Calculations on Ba2CPNBr2 (Cm, monoclinic) with r²SCAN (remark: doubtful: the cell and its end members may not have kept one structure) yield a mixing enthalpy with respect to C2/m Ba2CN2Br2 and C2/m Ba2CP2Br2 of 21.82 meV per atom.